Task: estimate the revPBE result for epsilon-niobium nitride.
Answer: density of states within about 0.2 eV of the Fermi level 0.642 states/eV per atom

Q: What does SevenNet-0 (machine-learned potential) give for TiTaCo2 (P4/mmm)?
A: The lowest optical phonon at the zone centre (negative if imaginary) is 54.66 cm⁻¹.

Q: What does DFT-PBEsol give for tetragonal Al2SbAs (No. 115) (ordered P-4m2 structure)?
A: The lattice constant a is 4.188 Å, the lattice constant c is 5.931 Å, the density is 4.002 g/cm³ and the mean distance to the nearest neighbour is 2.534 Å.

Q: What does DFT-r2SCAN give for tetragonal GeBiSbTe4 (No. 119) (at the lattice parameters of SnBiSbTe4)?
A: The computed band gap is 0.00 eV.
In experiments on unstrained GeBiSbTe4 (trigonal, R-3m), the band gap is 0.2 eV.